Computed values

Task: estimate the DFT-r2SCAN result for Fe2Si2Tm (I4/mmm) (remark: 4f moments left out).
Answer: logarithmic volume derivative of the magnetic moment 0.76 and hydrostatic bulk modulus 131 GPa

Task: estimate the DFT-r2SCAN result for La$_2$MnIr$_4$Ge$_3$ (No. 115).
Answer: logarithmic volume derivative of the magnetic moment 0.66 and hydrostatic bulk modulus 154 GPa

Q: What does DFT-r2SCAN give for Sc$_6$RuBi$_2$ (No. 189)?
A: The logarithmic volume derivative of the magnetic moment is 1.03 and the hydrostatic bulk modulus is 74.0 GPa.

Q: What does DFT-r2SCAN give for Fe$_2$Pd (No. 227)?
A: The logarithmic volume derivative of the magnetic moment is 0.43 and the hydrostatic bulk modulus is 173 GPa.